## baddeleyite (zirconium dioxide), Cr-for-Zr substitution (Cr_Zr), charge +1, spin 1/2, about C1 symmetry, nucleus: O with 1 Cr at 1.84 Å and 2 Zr at 2.11 to 2.13 Å, 1.84 Å from the atom with the most spin
PBEsol on HSE06 geometries results
¹⁷O isotropic hyperfine coupling constant: 2.57 MHz
electron–nuclear dipolar coupling constant T for ¹⁷O (A∥ = A_iso + 2T): -5.20 MHz
CQ(¹⁷O): -3.23 MHz
Voronoi atomic spin population ρ: -0.001 electrons

## α-Al2O3 (space group R-3c), Ir on Al's site, charge -2, spin 1, about C3 symmetry, nucleus: O with 3 Al at 1.78 to 1.91 Å and 1 Ir at 2.32 Å, 2.32 Å from the atom with the most spin, mean of 3 alike
HSE06 results
remark: this charge is never the stable one
¹⁷O isotropic hyperfine coupling constant: -39.9 MHz
electron–nuclear dipolar coupling constant T for ¹⁷O (A∥ = A_iso + 2T): -6.16 MHz
CQ(¹⁷O): 2.26 MHz
η_EFG: 0.68
Voronoi atomic spin population ρ: 0.080 electrons
Ns↑ − Ns↓ in the atom's PAW sphere: 0.009 electrons

## m-hafnia, vanadium-for-Hf substitution, charge 0, spin 1/2, about C1 symmetry, nucleus: O with 3 Hf at 2.14 to 2.25 Å and 1 V at 2.18 Å, 2.18 Å from the atom with the most spin
PBEsol on HSE06 geometries results
¹⁷O isotropic hyperfine coupling constant: 2.66 MHz
electron–nuclear dipolar coupling constant T for ¹⁷O (A∥ = A_iso + 2T): -2.75 MHz
CQ(¹⁷O): -1.80 MHz
Voronoi atomic spin population ρ: 0.007 electrons